According to r2SCAN meta-GGA, an ordered alloy with Pt substituting for 1 of 16 Ru atoms in Ru (#194) (neutral Ru15Pt supercell, space group P-6m2, uniaxial tension along [0001], all other stress components relaxed) has a volumetric strain at a tensile strain of 12.5% of 7.4 % and a volumetric strain at a tensile strain of 15% of 8.8 %.
At the r2SCAN meta-GGA level, Nb (#229) (under (110)[1-10] shear, all other stress components relaxed) shows a volume strain ε_V under 1.4% applied shear strain of 0.0 % and a volume strain ε_V under 3.5% applied shear strain of 0.0 %.